Calculated properties

Task: estimate the RPBE//rev-vdW-DF2 result for Al(CH2CHCH2)Cl2 adsorbed on Al-terminated Ni2Al3(10-11) (remark: the same calculation in rev-vdW-DF2 missed its lab check on binding energies).
Answer: ΔG_ads (harmonic approximation, 200 °C, 10 Pa) -0.12 eV, ΔG_ads (harmonic approximation, 300 °C, 10 Pa) 0.19 eV and ΔG_ads (harmonic approximation, 400 °C, 10 Pa) 0.50 eV

Task: estimate the optB88-vdW//rev-vdW-DF2 result for CO2* on Al/Ru-terminated RuAl(110) (remark: the same calculation in rev-vdW-DF2 missed its lab check on binding energies).
Answer: ΔG_ads (harmonic approximation, 200 °C, 10 Pa) 0.46 eV, ΔG_ads (harmonic approximation, 300 °C, 10 Pa) 0.69 eV and ΔG_ads (harmonic approximation, 400 °C, 10 Pa) 0.92 eV